First-principles data

| Formula | Symmetry | Theory | Formation energy referenced to the Fm$\bar{3}$m phases of UAs and LaAs [meV/atom] | Poisson's ratio (Voigt–Reuss–Hill average) |
|---|---|---|---|---|
| cubic LaU$_3$As$_4$ | Pm$\bar{3}$m | DFT-PBEsol | 54.58 | 0.316 |